Computed values

Al2 N2 Ti3 V1 [P3m1] was studied in HISS+SOC, where its computed band gap equals 0.0 eV. Within BEEF-vdW, Cd2 Pb4 Se5 Te1 [P-3m1] is found to have a computed band gap of 0.5 eV.